Within LDA, SrCeHg2 (P4/mmm) (remark: doubtful: it includes the strain energy of another functional's geometry) is found to have an enthalpy of mixing ΔH_mix from the Pm-3m end members CeHg and SrHg of 9.725 meV/atom.